First-principles data

optB88-vdW//r2SCAN+rVV10 gives the reaction Ru(dmbd)(CO)3 → C9H9O3Ru* + H* (by C-H scission; Ru(dmbd)(CO)3 = tricarbonyl(2,3-dimethylbutadiene)ruthenium) at a full inhibitor layer of trimethoxy(propyl)silane (bound by Si(nPr)(OMe)3 → SiC6H15O3* + ½ H2; 1.9 per nm²) on bare Ru(0001) (1.57 nm² cell) (remark: not checked against measurements; an unconfirmed saddle; the inhibitors move aside, over an unknown barrier) an energy of the transition state with respect to the separated reactants of 0.91 eV, a reaction barrier from the adsorbed state of 1.58 eV and an inhibitor-induced shift in transition-state energy (inhibited minus uninhibited surface, each at its best site) of 3.78 eV.

r2SCAN on r2SCAN+rVV10 geometries predicts that the reaction Si-N + NH3 → Si-NH2 + H-N of one molecule with one Si-N bond in Si3N4 in the amorphous state (minimum over the sampled bonds of this type) (remark: barely checked against measurements; a learned potential made the glass; probably about 0.2 eV too low, to judge by coupled cluster on molecules; the attacked bond doesn't fully break) has a barrier height ΔE‡ relative to the infinitely separated molecule and glass of 0.93 eV.

PBE0-D3(BJ) on r2SCAN+rVV10 geometries predicts that the reaction Si-O + HCl → Si-Cl + H-O of one molecule with one Si-O bond in amorphous organosilicate dielectric (SiCOH) averaging 0.67 methyl groups per silicon atom (simulated as Si27C18O45H54) (one representative site, d(Si–O) = 1.62 Å, ∠Si–O–Si = 139°, attacked Si bound to 4 O, leaving O to 2 Si) (remark: barely checked against measurements; the glass is a bond-switching model; probably about 0.2 eV too low, to judge by coupled cluster on molecules) has a barrier height ΔE‡ relative to the infinitely separated molecule and glass of 1.29 eV and an activation energy relative to the molecule's lowest-energy state next to the bond of 1.69 eV.

rev-vdW-DF2//r2SCAN+rVV10 predicts that the reaction O-H* + Ru(dmbd)(CO)3 → O-Ru(CO)3(dmbd·H)* (Ru(dmbd)(CO)3 = tricarbonyl(2,3-dimethylbutadiene)ruthenium) at a full inhibitor layer of bis(dimethylamino)dimethylsilane (bound by SiMe2(NMe2)2 + H* → SiC4H12N* + C2H7N; 2.1 per nm²) on amorphous SiO2 surface with an OH density of 4.1 nm⁻² (1.45 nm² of surface per supercell) (remark: not checked against measurements; one patch of a glass that a learned potential made; the slab has a lower form) has an energy of the transition state with respect to the separated reactants of 2.14 eV, a reaction barrier from the adsorbed state of 2.82 eV and a reaction energy with the products still adsorbed, referenced to the separated reactants of 0.79 eV.

rev-vdW-DF2//r2SCAN+rVV10 predicts that the reaction O-[C3H9Si]* + HfCl4 → O-HfCl3* + [C3H9Si]Cl at a full inhibitor layer of (dimethylamino)trimethylsilane (bound by SiMe3(NMe2) + H* → SiC3H9* + C2H7N; 3.4 per nm²), less one molecule per cell, on amorphous InGaZnO4 surface with an OH density of 6.9 nm⁻² (1.16 nm² of surface per supercell) (remark: not checked against measurements; one patch of a glass that a learned potential made; the slab has a lower form) has an energy of the transition state with respect to the separated reactants of 0.70 eV, a reaction barrier from the adsorbed state of 1.14 eV and a reaction energy with the products still adsorbed, referenced to the separated reactants of -0.76 eV.

r2SCAN+rVV10 gives the reaction [C6H5S]* + Mo(CO)6 → [C6H5S]Mo(CO)5* + CO at a full inhibitor layer of benzenethiol (bound by PhSH + OH* → C6H5S* + H2O; 2.7 per nm²), less one molecule per cell, on amorphous Al2O3 surface with an OH density of 7.2 nm⁻² (1.11 nm² of surface per supercell) (remark: not checked against measurements; one patch of a glass that a learned potential made; the slab has a lower form) an energy of the transition state with respect to the separated reactants of 0.30 eV, a reaction barrier from the adsorbed state of 1.02 eV, a reaction energy with the products still adsorbed, referenced to the separated reactants of -0.31 eV and a reaction energy to the fully separated products, referenced to the separated reactants of -0.15 eV.

r2SCAN+rVV10 gives the reaction MoCl5 → MoCl4* + Cl* at a full inhibitor layer of trimethylamine (bound by NMe3 → C3H8N* + ½ H2; 3.3 per nm²) on bare Mo(110) (1.54 nm² cell) (remark: not checked against measurements; the inhibitors move aside, over an unknown barrier) an energy of the transition state with respect to the separated reactants of -4.44 eV, a reaction barrier from the adsorbed state of 0.04 eV and a reaction energy with the products still adsorbed, referenced to the separated reactants of -4.67 eV.

r2SCAN+rVV10 predicts that the reaction HfCl4 → HfCl3* + Cl* at a full inhibitor layer of aniline (bound by aniline + OH* → C6H6N* + H2O; 4.2 per nm²) on amorphous HfO2 with 6.7 OH per nm² (1.19 nm² cell) (remark: not checked against measurements; an unconfirmed saddle; one patch of a glass that a learned potential made; other bonds change too) has an energy of the transition state with respect to the separated reactants of 1.29 eV, a reaction barrier from the adsorbed state of 1.90 eV and an inhibitor-induced shift in transition-state energy (inhibited minus uninhibited surface, each at its best site) of 3.57 eV.

r2SCAN+rVV10 predicts that the reaction AlMe3 → AlMe2* + Me* (AlMe3 = trimethylaluminium) at a full inhibitor layer of acetic acid (bound by AcOH → C2H3O2* + ½ H2; 7.4 per nm²), less one molecule per cell, on clean W(110) (1.48 nm² of surface per supercell) (remark: not checked against measurements; from a constrained structure, not a true saddle; the inhibitors move aside, over an unknown barrier; the true top may be higher) has an energy of the transition state with respect to the separated reactants of 0.98 eV and a reaction barrier from the adsorbed state of 1.42 eV.

optB88-vdW//r2SCAN+rVV10 gives the reaction [C6H5S]* + Ru(EtCp)2 → EtCp* + [C6H5S]Ru(EtCp) (Ru(EtCp)2 = bis(ethylcyclopentadienyl)ruthenium) at a full inhibitor layer of benzenethiol (bound by PhSH → C6H5S* + ½ H2; 2.8 per nm²) on clean (100)-oriented TiN surface (1.78 nm² of surface per supercell) (remark: not checked against measurements; from a constrained structure, not a true saddle; the constraint may raise the top; the products lie above the transition state) an energy of the transition state with respect to the separated reactants of 1.72 eV.

rev-vdW-DF2 on r2SCAN+rVV10 geometries predicts that the reaction Si-C + H2 → Si-H + H-C of one molecule with one Si-C bond in carbon-bridged OSG (SiCOH) with bridging CH2:O = 1:3 (model Si32C16O48H32) (one site picked for a low-lying product, d(Si–C) = 1.87 Å, attacked Si bound to 2 O + 2 C, leaving C to 2 H + 2 Si, ∠Si–C–X = 107°, 111°, 116°) (remark: barely checked against measurements; the glass is a bond-switching model; other bonds change too; probably about 0.2 eV too low, to judge by coupled cluster on molecules) has a barrier height ΔE‡ relative to the infinitely separated molecule and glass of 2.80 eV and an activation energy relative to the molecule's lowest-energy state next to the bond of 2.95 eV.

rev-vdW-DF2//r2SCAN+rVV10 gives the reaction MoO2Cl2 → MoO2Cl* + Cl* at a full inhibitor layer of ethanol (bound by EtOH → C2H5O* + ½ H2; 4.7 per nm²), less one molecule per cell, on clean Cu(111) (1.48 nm² of surface per supercell) (remark: not checked against measurements; the inhibitors move aside, over an unknown barrier) an energy of the transition state with respect to the separated reactants of -1.09 eV, a reaction barrier from the adsorbed state of 0.16 eV, an inhibitor-induced shift in transition-state energy (inhibited minus uninhibited surface, each at its best site) of -0.33 eV and a reaction energy with the products still adsorbed, referenced to the separated reactants of -1.26 eV.

PBE0-D3(BJ) on r2SCAN+rVV10 geometries predicts that the reaction Si-OH + H2O → Si-OH + H2O of one molecule with one Si-OH bond in amorphous SiO2 with one OH group to six Si (modelled as Si36O75H6) (at one 1.62 Å bond picked for a low transition state, with the attacked Si bonded to 4 O, and the leaving O to 1 H and 1 Si at an angle of 114° to the bond) (remark: barely checked against measurements; the glass is a bond-switching model; probably about 0.2 eV too low, to judge by coupled cluster on molecules; the highest of 2 saddles) has a barrier height ΔE‡ relative to the infinitely separated molecule and glass of 0.72 eV and an activation energy relative to the molecule's lowest-energy state next to the bond of 1.49 eV.

optB88-vdW//r2SCAN+rVV10 gives the reaction Ru(tmm)(CO)3 → Ru(tmm)(CO)2* + CO* (Ru(tmm)(CO)3 = tricarbonyl(trimethylenemethane)ruthenium) at a full inhibitor layer of (dimethylamino)trimethylsilane (bound by SiMe3(NMe2) → SiC5H14N* + ½ H2; 2.0 per nm²) on clean Co(0001) (1.47 nm² of surface per supercell) (remark: not checked against measurements; the inhibitors move aside, over an unknown barrier; the top may be a constrained point on the way into the layer) an energy of the transition state with respect to the separated reactants of -0.36 eV and an inhibitor-induced shift in transition-state energy (inhibited minus uninhibited surface, each at its best site) of 1.87 eV.

r2SCAN+rVV10 predicts that the reaction Si-Si + HF → Si-F + H-Si of one molecule with one Si-Si bond in amorphous Si40O70 cell representing SiOₓ at x = 1.75 (one scissile bond of 2.37 Å chosen for a low-energy transition state, 3 O and 1 Si around the attacked Si, 3 O and 1 Si around the leaving Si at 107°, 110° and 112° to the scissile bond) (remark: barely checked against measurements; the glass is a bond-switching model; other bonds change too; probably about 0.2 eV too low, to judge by coupled cluster on molecules; the highest of 2 saddles; a higher saddle may lie on the way) has a barrier height ΔE‡ relative to the infinitely separated molecule and glass of 0.98 eV and an activation energy relative to the molecule's lowest-energy state next to the bond of 1.51 eV.

HSE06-D3(BJ)//r2SCAN+rVV10 predicts that the reaction O-H* + Ru(EtCp)2 → O-Ru(EtCp)* + EtCpH (Ru(EtCp)2 = bis(ethylcyclopentadienyl)ruthenium) at a full inhibitor layer of 3-hexyne (bound by hexyne + H* → C6H11*; 3.0 per nm²) on monoclinic ZrO2(-111), hydroxylated (4.5 bridging OH per nm²) (1.33 nm² of surface per supercell) (remark: not checked against measurements; from a constrained structure, not a true saddle) has an energy of the transition state with respect to the separated reactants of 5.19 eV, a reaction barrier from the adsorbed state of 5.88 eV and an inhibitor-induced shift in transition-state energy (inhibited minus uninhibited surface, each at its best site) of 4.40 eV.

r2SCAN+rVV10 gives the reaction B-O + HF → B-F + H-O of one molecule with one B-O bond in Si28B6P4O75 model of BPSG with three B and two P for every 14 Si (at one 1.36 Å bond between the attacked B (bonded to 3 O) and the leaving O (bonded to 1 B and 1 Si, bond angle 139°), selected for its low transition state) (remark: barely checked against measurements; the glass is a bond-switching model; probably about 0.2 eV too low, to judge by coupled cluster on molecules; the attacked bond doesn't fully break) a barrier height ΔE‡ relative to the infinitely separated molecule and glass of 0.51 eV and an activation energy relative to the molecule's lowest-energy state next to the bond of 1.01 eV.

rev-vdW-DF2//r2SCAN+rVV10 gives the reaction O-H* + Ru(tmm)(CO)3 → O-Ru(CO)3(tmm·H)* (Ru(tmm)(CO)3 = tricarbonyl(trimethylenemethane)ruthenium) at a full inhibitor layer of 3-hexyne (bound by hexyne + H* → C6H11*; 2.7 per nm²) on amorphous TiO2 surface with an OH density of 4.1 nm⁻² (1.46 nm² of surface per supercell) (remark: not checked against measurements; one patch of a glass that a learned potential made) an energy of the transition state with respect to the separated reactants of 1.68 eV, a reaction barrier from the adsorbed state of 2.07 eV, an inhibitor-induced shift in transition-state energy (inhibited minus uninhibited surface, each at its best site) of 1.33 eV and a reaction energy with the products still adsorbed, referenced to the separated reactants of 0.70 eV.

rev-vdW-DF2//r2SCAN+rVV10 predicts that the reaction [C2H5O]* + HfCl4 → Cl* + [C2H5O]HfCl3 at a full inhibitor layer of ethanol (bound by EtOH + OH* → C2H5O* + H2O; 5.6 per nm²) on Cu native-oxide surrogate, Cu2O(100) with 5.6 bridging OH per square nanometer (1.43 nm² of surface per supercell) (remark: not checked against measurements; a higher saddle may lie on the way; an unconfirmed saddle) has an energy of the transition state with respect to the separated reactants of 0.69 eV and a reaction barrier from the adsorbed state of 0.99 eV.